Computed values

gaseous GeCl3(hfac)⁻ (doublet, anion of: trichloro(hexafluoroacetylacetonato)germane) was studied in ωB97X-D3(BJ), where its hfac ligand Hirshfeld spin population equals 0.97.